{"compound": "orthorhombic MgInAlO4", "space_group": "#63", "system": "(112) facet", "method": "DFT (r2SCAN)", "surface energy σ [J/m2]": 1.16}
{"compound": "orthorhombic arsenic(II) sulfide", "space_group": "#60", "method": "hybrid DFT (HSE06)", "calculated direct gap E_g^dir [eV]": 1.21}